amorphous InGaZnO4, O atom (neighbours Ga at 1.83 Å (which has 4 O), In at 2.07 Å (6 O), In at 2.13 Å (6 O)), defect-free, quenched sample 8, rearranged to a lower form, 1 eV broadening, energy scale calibrated to ZnO's measured peak
functional: r2SCAN with half a core hole
remark: such values missed their lab check; a learned potential made the glass
leading-edge position of the O K-edge XAS at σ_abs = 0.25 Mb: 531.59 eV
O K-edge absorption centroid position in the 528–548 eV window: 538.92 eV
oxygen K-edge absorption peak energy (1st of 3 peaks): 535.1 eV
O K-edge absorption peak energy (2nd of 3 peaks): 538.7 eV
E_peak (O K-edge absorption, peak 3 of 3): 543.0 eV

amorphous 1:3:6 indium-gallium-zinc oxide, O atom (of a hydroxyl; neighbours Zn at 1.97 Å (which has 4 O), In at 2.15 Å (5 O); H at 0.970 Å; 0.97 Å from the defect) at interstitial H (charge +1; as a hydroxyl; nearest metals Zn at 2.5 Å, In at 2.5 Å, Zn at 2.8 Å, In at 2.8 Å and Zn at 2.8 Å), 1 eV broadening, energy scale calibrated to ZnO's measured peak
functional: r2SCAN with half a core hole
remark: such values missed their lab check; a learned potential made the glass
leading-edge position of the O K-edge XAS at σ_abs = 0.25 Mb: 533.50 eV
O K-edge absorption centroid position in the 528–548 eV window: 539.87 eV
oxygen K-edge absorption peak energy (1st of 2 peaks): 534.8 eV
O K-edge absorption peak energy (2nd of 2 peaks): 538.7 eV

amorphous 1:1:2 indium-gallium-zinc oxide, random O atom, defect-free
functional: LAK with a full core hole on r2SCAN geometries
remark: such values missed their lab check; a learned potential made the glass
mean O K-edge NEXAFS onset of the 6 sites having 1 In, 1 Ga and 1 Zn as bonded neighbours (threshold of 0.25 Mb, spectra broadened by 1 eV and calibrated to the experimental peak of ZnO): 531.89 eV
mean O K-edge onset energy of the 5 sites coordinated by 1 In and 3 Zn (at a cross section of 0.25 Mb, 1 eV broadening, aligned to the experimental ZnO peak): 531.96 eV
spectral center of mass of the oxygen K-edge XAS within 528–548 eV, after 1 eV broadening and alignment to the measured ZnO peak, mean over 32 sites: 538.51 eV
O K-edge absorption centroid (528–548 eV, 1 eV broadening, calibrated to the measured ZnO peak, minimum over 32 sites): 537.97 eV
maximum over 32 sites of the intensity-weighted mean energy of the O K-edge absorption in the 528–548 eV range, with 1 eV broadening and calibration to the measured ZnO peak: 538.94 eV
1-standard-deviation spread in the center of gravity of the O K-edge absorption spectrum over 32 sites: 0.23 eV

amorphous indium-zinc oxide (1:1 In:Zn), O atom (neighbours Zn at 2.02 Å (which has 3 O), Zn at 2.03 Å (5 O), In at 2.06 Å (5 O), In at 2.15 Å (5 O); 2.67 Å from the defect) at an O vacancy (charge 0; the missing O was bonded to 3 In and 1 Zn; nearest metals Zn at 1.8 Å, In at 2.0 Å, In at 2.5 Å, In at 2.7 Å and Zn at 2.8 Å), 1 eV broadening, energy scale calibrated to ZnO's measured peak
functional: r2SCAN with half a core hole
remark: such values missed their lab check; a learned potential made the glass
leading-edge position of the O K-edge XAS at σ_abs = 0.25 Mb: 531.44 eV
O K-edge absorption centroid position in the 528–548 eV window: 538.72 eV
oxygen K-edge absorption peak energy (1st of 5 peaks): 533.2 eV
O K-edge absorption peak energy (2nd of 5 peaks): 535.1 eV
E_peak (O K-edge absorption, peak 3 of 5): 538.4 eV
O K-edge XANES peak energy (peak 4 of 5): 543.1 eV

amorphous indium-zinc oxide (1:3 In:Zn), O atom (of a hydroxyl; neighbours Zn at 2.05 Å (which has 4 O), Zn at 2.09 Å (4 O), Zn at 2.13 Å (5 O); H at 0.968 Å; 0.97 Å from the defect) at interstitial H (charge +1; as a hydroxyl; nearest metals Zn at 2.3 Å, Zn at 2.4 Å, Zn at 2.5 Å, Zn at 2.6 Å and Zn at 2.7 Å), 1 eV broadening, energy scale calibrated to ZnO's measured peak
functional: LAK with a full core hole on r2SCAN geometries
remark: such values missed their lab check; a learned potential made the glass
leading-edge position of the O K-edge XAS at σ_abs = 0.25 Mb: 533.06 eV
O K-edge absorption centroid position in the 528–548 eV window: 539.37 eV
oxygen K-edge absorption peak energy (1st of 2 peaks): 535.0 eV
O K-edge absorption peak energy (2nd of 2 peaks): 538.9 eV

amorphous 1:2:1 indium-gallium-zinc oxide, O atom (neighbours Ga at 2.00 Å (which has 5 O), Zn at 2.09 Å (4 O), Ga at 2.10 Å (5 O), In at 2.10 Å (5 O)), defect-free, quenched sample 1, 1 eV broadening, energy scale calibrated to ZnO's measured peak
functional: r2SCAN with a full core hole
remark: such values missed their lab check; a learned potential made the glass
leading-edge position of the O K-edge XAS at σ_abs = 0.25 Mb: 531.70 eV
O K-edge absorption centroid position in the 528–548 eV window: 538.63 eV
oxygen K-edge absorption peak energy (1st of 3 peaks): 534.0 eV
O K-edge absorption peak energy (2nd of 3 peaks): 536.2 eV
E_peak (O K-edge absorption, peak 3 of 3): 540.8 eV

amorphous 1:3:2 indium-gallium-zinc oxide, O atom (neighbours Ga at 1.84 Å (which has 4 O), Ga at 1.93 Å (5 O), Zn at 2.04 Å (5 O)), defect-free, quenched sample 1, 1 eV broadening, energy scale calibrated to ZnO's measured peak
functional: LAK with a full core hole on r2SCAN geometries
remark: such values missed their lab check; a learned potential made the glass
leading-edge position of the O K-edge XAS at σ_abs = 0.25 Mb: 531.88 eV
O K-edge absorption centroid position in the 528–548 eV window: 538.80 eV
oxygen K-edge absorption peak energy (1st of 5 peaks): 533.6 eV
O K-edge absorption peak energy (2nd of 5 peaks): 535.8 eV
E_peak (O K-edge absorption, peak 3 of 5): 537.6 eV
O K-edge XANES peak energy (peak 4 of 5): 539.5 eV

amorphous In-Ga-Zn oxide (In:Ga:Zn = 5:1:3), O atom (neighbours Zn at 1.94 Å (which has 4 O), In at 2.19 Å (6 O), In at 2.22 Å (6 O), In at 2.22 Å (6 O)), defect-free, quenched sample 3, 1 eV broadening, energy scale calibrated to ZnO's measured peak
functional: LAK with a full core hole on r2SCAN geometries
remark: such values missed their lab check; a learned potential made the glass
leading-edge position of the O K-edge XAS at σ_abs = 0.25 Mb: 531.54 eV
O K-edge absorption centroid position in the 528–548 eV window: 538.47 eV
oxygen K-edge absorption peak energy (1st of 3 peaks): 533.3 eV
O K-edge absorption peak energy (2nd of 3 peaks): 535.7 eV
E_peak (O K-edge absorption, peak 3 of 3): 539.0 eV

amorphous 5:1:6 indium-gallium-zinc oxide, O atom (neighbours Zn at 1.91 Å (which has 4 O), In at 2.06 Å (5 O), In at 2.20 Å (6 O), Zn at 2.26 Å (5 O)), defect-free, quenched sample 2, 1 eV broadening, energy scale calibrated to ZnO's measured peak
functional: r2SCAN with a full core hole
remark: such values missed their lab check; a learned potential made the glass
leading-edge position of the O K-edge XAS at σ_abs = 0.25 Mb: 531.35 eV
O K-edge absorption centroid position in the 528–548 eV window: 538.59 eV
oxygen K-edge absorption peak energy (1st of 3 peaks): 534.8 eV
O K-edge absorption peak energy (2nd of 3 peaks): 537.9 eV
E_peak (O K-edge absorption, peak 3 of 3): 540.7 eV

amorphous In2O3, O atom (neighbours In at 2.11 Å (which has 5 O), In at 2.26 Å (5 O), In at 2.26 Å (5 O), In at 2.62 Å (6 O); 2.75 Å from the defect) at an O vacancy (charge 0; the missing O was bonded to 3 In; nearest metals In at 1.5 Å, In at 2.0 Å, In at 2.3 Å, In at 3.4 Å and In at 3.6 Å), 1 eV broadening, energy scale calibrated to ZnO's measured peak
functional: LAK with a full core hole on r2SCAN geometries
remark: such values missed their lab check; a learned potential made the glass; it may ionize in a larger cell
leading-edge position of the O K-edge XAS at σ_abs = 0.25 Mb: 530.44 eV
O K-edge absorption centroid position in the 528–548 eV window: 537.72 eV
oxygen K-edge absorption peak energy (1st of 4 peaks): 532.5 eV
O K-edge absorption peak energy (2nd of 4 peaks): 535.3 eV
E_peak (O K-edge absorption, peak 3 of 4): 537.2 eV
O K-edge XANES peak energy (peak 4 of 4): 544.4 eV

amorphous 10:1:1 indium-gallium-zinc oxide, O atom (neighbours Zn at 1.98 Å (which has 5 O), In at 2.13 Å (6 O), In at 2.15 Å (6 O), In at 2.22 Å (7 O)), defect-free, quenched sample 3, 1 eV broadening, energy scale calibrated to ZnO's measured peak
functional: r2SCAN with a full core hole
remark: such values missed their lab check; a learned potential made the glass
leading-edge position of the O K-edge XAS at σ_abs = 0.25 Mb: 531.75 eV
O K-edge absorption centroid position in the 528–548 eV window: 538.65 eV
oxygen K-edge absorption peak energy (1st of 2 peaks): 534.2 eV
O K-edge absorption peak energy (2nd of 2 peaks): 539.4 eV

amorphous In-Ga-Zn oxide (In:Ga:Zn = 2:1:2), O atom (neighbours Zn at 1.88 Å (which has 3 O), Zn at 1.94 Å (4 O), In at 2.03 Å (6 O); 3.02 Å from the defect) at an O vacancy (charge 0; the missing O was bonded to 1 In and 3 Zn; nearest metals Zn at 1.5 Å, Zn at 1.6 Å, In at 2.0 Å, Zn at 3.1 Å and Ga at 3.6 Å), 1 eV broadening, energy scale calibrated to ZnO's measured peak
functional: r2SCAN with a full core hole
remark: such values missed their lab check; a learned potential made the glass
leading-edge position of the O K-edge XAS at σ_abs = 0.25 Mb: 531.55 eV
O K-edge absorption centroid position in the 528–548 eV window: 538.55 eV
oxygen K-edge absorption peak energy (1st of 3 peaks): 533.8 eV
O K-edge absorption peak energy (2nd of 3 peaks): 537.4 eV
E_peak (O K-edge absorption, peak 3 of 3): 546.3 eV